Computed values

bilayer Zr5P2S4; r2SCAN+rVV10 (remark: this method failed a lab check: work of separation); work of separation W<sub>sep</sub>: 0.371 J/m2
AgGaS<sub>2</sub>(110) [I-42d]/MgGeP<sub>2</sub>(110) [I-42d] heterostructure; r2SCAN+rVV10 with dielectric-dependent hybrid r2SCAN band edges (remark: not checked against measurements); valence-band offset (film minus the substrate): -0.50 eV; conduction-band offset (film minus the substrate): -0.12 eV
Zn0.25Cd0.75Te/Cd0.5Mg0.5Te on CdTe(001); HSE06 + spin-orbit coupling; conduction-band offset (second layer minus the first layer): 0.381 eV; valence-band offset (first layer minus the second layer): 0.381 eV; computed band gap of the first layer: 1.287 eV; computed band gap of the second layer: 2.049 eV
P21/m NbSe3(001) on Cm AlGa3N4(010) [wurtzite (11-20)]; r2SCAN+rVV10 (remark: this method failed a lab check: work of separation); W<sub>sep</sub>: 0.51 J/m2
ZrNi<sub>3</sub>(10-11) [P6<sub>3</sub>/mmc]/ZnCN<sub>2</sub>(110) [I-42d]; r2SCAN+rVV10 (remark: this method failed a lab check: work of separation); W<sub>sep</sub>: 1.94 J/m2
MgV<sub>2</sub>O<sub>6</sub>(001) [C2/m]/SrMg<sub>2</sub>Sb<sub>2</sub>(0001) [P-3m1] heterostructure; r2SCAN+rVV10 with HSE06 band edges; valence-band offset (film minus the substrate): -3.47 eV; conduction-band offset (film minus the substrate): -0.78 eV
BaZrO<sub>3</sub>(100) [Pm-3m]/MoSe<sub>2</sub>(0001) [P6<sub>3</sub>/mmc] heterostructure; r2SCAN+rVV10 with HSE06 band edges; valence-band offset (film minus the substrate): -0.94 eV; conduction-band offset (film minus the substrate): 2.34 eV
Ho(10-10) [P6<sub>3</sub>/mmc]/SiO<sub>2</sub>(10-10) [P3<sub>2</sub>21]; r2SCAN+rVV10; shortest film–substrate distance: 2.21 angstrom